DFT results

formula, symmetry, system, method, remark, result
A-type lanthanum sesquioxide, -, -, HSE06, doubtful, mh* (harmonic average over directions) 1.895 m_e
tetragonal zircon bismuth vanadium tetraoxide, I4₁/amd, -2.4% isotropic strain within the (001) plane, PBEsol, -, mh* (harmonic average over directions) 0.672 m_e; strain energy Es 11.33 meV atom⁻¹; ⟨σ∥⟩ (tension positive) -5.250 GPa
Pb₃GeS₂SeTe, I4mm, -, PBEsol, doubtful: the gap is so narrow that the bands may be inverted, mh* (harmonic average over directions) 0.317 m_e
C₅H₆N₂O₅, P1̄, +2.4% isotropic strain within the (001) plane, r2SCAN+rVV10, -, mh* (harmonic average over directions) 2.117 m_e
Rb₂NaP, P6₃/mmc, -, vdW-DF3-opt2, doubtful: the gap is so narrow that the bands may be inverted, mh* (harmonic average over directions) 1.036 m_e
ordered Sr₀.₅Ca₀.₅PdO₃, Amm2, -2.4% [010] uniaxial strain, LAK, -, mh* (harmonic average over directions) 2.161 m_e
Li₂BaNb₂O₇, I4/mmm, -, TPSS, -, mh* (harmonic average over directions) 1.565 m_e
CBrN, R3m, -, LDA, -, mh* (harmonic average over directions) 1.327 m_e; VRH shear modulus G 9.02 GPa; Young's modulus E in the Hill approximation 23.20 GPa; C11 18.26 GPa; C12 7.46 GPa
vacancy-ordered double perovskite Rb₂SeBr₆, -, pressurized to 4 GPa, TASK, -, mh* (harmonic average over directions) 1.332 m_e
Sc2SSe2, Immm, -, r2SCAN, -, mh* (harmonic average over directions) 0.332 m_e
normal spinel magnesium aluminium oxide, -, -1% isotropic strain within the (110) plane, PBEsol, -, mh* (harmonic average over directions) 2.053 m_e; strain energy Es 2.551 meV atom⁻¹; ⟨σ∥⟩ (tension positive) -4.001 GPa
PbZn₃S₂Se₂, Cmm2, -, r2SCAN, -, mh* (harmonic average over directions) 0.767 m_e
C₇H₅Br₂NO₂, P1̄, -, r2SCAN+D3(BJ), -, mh* (harmonic average over directions) 2.792 m_e
ordered Ba₁.₅Sr₀.₅GeO₄, Amm2, strained +4.5% in shear between [100] and [010], mBJ, -, mh* (harmonic average over directions) 2.177 m_e
Cd₂MgZn₃S₆, Pm, -, GLLB-SC, -, mh* (harmonic average over directions) 0.579 m_e
KBiSn2O6, R3, -, r2SCAN, -, mh* (harmonic average over directions) 2.084 m_e; 50th-percentile optical transition energy 7.392 eV
C₂H₉N₄O₄Sb, Cc, -, r2SCAN+D3(BJ), -, mh* (harmonic average over directions) 2.675 m_e
C₅H₅NO₃S, P2₁/c, pressurized to 2 GPa, r2SCAN+rVV10, doubtful, mh* (harmonic average over directions) 7.473 m_e
calcium pyroniobate, C2/m, -, rSCAN, doubtful, mh* (harmonic average over directions) 1.855 m_e
ordered Ga₀.₈Al₀.₂Sb, Cm, -, TPSS, doubtful: the gap is so narrow that the bands may be inverted, mh* (harmonic average over directions) 0.047 m_e
SrMgSCl₂, P2/m, -, rVV10, doubtful, mh* (harmonic average over directions) 1.003 m_e
GaAl₂Se₃, C2/m, same cell size and shape as GaAl₂Te₃, r2SCAN+D3(BJ), -, mh* (harmonic average over directions) 1.327 m_e
Cs₂AuH₅, I4mm, -1% isotropic strain within the (001) plane, r2SCAN, -, mh* (harmonic average over directions) 1.436 m_e; strain energy Es 0.246 meV atom⁻¹; ⟨σ∥⟩ (tension positive) -0.171 GPa
BeCd₃Te₃S, R3m, -, LDA, doubtful, mh* (harmonic average over directions) 0.330 m_e